First-principles data

Formula	Symmetry	Theory	Result
NiZn2In	Cmcm, #63	r²SCAN	mean Bader basin volume (Ni) 14.1 Å³; mean Bader basin volume (Zn) 14.6 Å³; mean Bader basin volume (In) 19.4 Å³
Zr4MnPd	P4/mcc, #124	r²SCAN	mean Bader basin volume (Zr) 19.3 Å³; mean Bader basin volume (Mn) 20.8 Å³; mean Bader basin volume (Pd) 22.5 Å³
Mg6Ni5	Immm, #71	r²SCAN	mean Bader basin volume (Mg) 6.1 Å³; mean Bader basin volume (Ni) 25.6 Å³
K2(ClF4)(HF2)	P-1, #2	r²SCAN	mean Bader basin volume (K) 19.4 Å³; mean Bader basin volume (H) 0.9 Å³; mean Bader basin volume (Cl) 15.4 Å³; mean Bader basin volume (F) 15.6 Å³
MgGa	P4/mmm, #123	r²SCAN	mean Bader basin volume (Mg) 6.7 Å³; mean Bader basin volume (Ga) 30.1 Å³
Ba2InGa3	Fmmm	r²SCAN	mean Bader basin volume (Ba) 30.6 Å³; mean Bader basin volume (In) 34.8 Å³; mean Bader basin volume (Ga) 29.6 Å³
La2Cu5Ga	Cmcm, #63	r²SCAN	mean Bader basin volume (La) 21.9 Å³; mean Bader basin volume (Cu) 16.5 Å³; mean Bader basin volume (Ga) 23.1 Å³
Mg4PdPt2	R-3m, #166	r²SCAN	mean Bader basin volume (Mg) 6.1 Å³; mean Bader basin volume (Pd) 22.6 Å³; mean Bader basin volume (Pt) 37.6 Å³
SrAg	Cmcm	r²SCAN	mean Bader basin volume (Sr) 23.5 Å³; mean Bader basin volume (Ag) 39.8 Å³
Ba4N	P-1, #2	r2SCAN+rVV10	mean Bader basin volume (Ba) 54.5 Å³; mean Bader basin volume (N) 23.3 Å³
orthorhombic GdNiO3	-	r2SCAN+U	mean Bader basin volume (Gd) 13.6 Å³; mean Bader basin volume (Ni) 7.3 Å³; mean Bader basin volume (O) 11.1 Å³
Sc4P3	R-3m, #166	r²SCAN	mean Bader basin volume (Sc) 14.6 Å³; mean Bader basin volume (P) 27.9 Å³
BaMn(CO3)2	R-3, #148	r2SCAN+U	mean Bader basin volume (Ba) 24.4 Å³; mean Bader basin volume (Mn) 9.8 Å³; mean Bader basin volume (C) 3.4 Å³; mean Bader basin volume (O) 14.8 Å³
Na4EuSi2Se6	C2, #5	r2SCAN+rVV10	mean Bader basin volume (Na) 9.7 Å³; mean Bader basin volume (Eu) 21.3 Å³; mean Bader basin volume (Si) 10.8 Å³; mean Bader basin volume (Se) 39.8 Å³
LaPt2GaGe	P4/nmm, #129	r²SCAN	mean Bader basin volume (La) 21.0 Å³; mean Bader basin volume (Pt) 23.4 Å³; mean Bader basin volume (Ga) 14.3 Å³; mean Bader basin volume (Ge) 15.3 Å³
TiMn3Pt12	P4/mmm	r²SCAN	mean Bader basin volume (Ti) 8.6 Å³; mean Bader basin volume (Mn) 9.6 Å³; mean Bader basin volume (Pt) 16.8 Å³